We ran r2SCAN+rVV10 on tetragonal AgCdInS$_3$ [I-42d] and found that its calculated band gap is 0.92 eV.

We ran r²SCAN on tetragonal NiZnZr$_4$ [I422] and found that its shear modulus is 15 GPa and its Young's modulus is 43 GPa.

When an orthorhombic Ho$_3$Tl$_5$(001) slab [Cmcm] is calculated with r²SCAN, the surface energy is 0.84 J/m².

We ran r²SCAN on hexagonal HfPd$_6$Ta [P6$_3$/mmc] and found that its density is 13.37 g/cm³, its energy above competing phases is 29 meV/atom, its cohesive energy is 5.52 eV/atom and its states at Fermi level is 0.30 per eV per atom.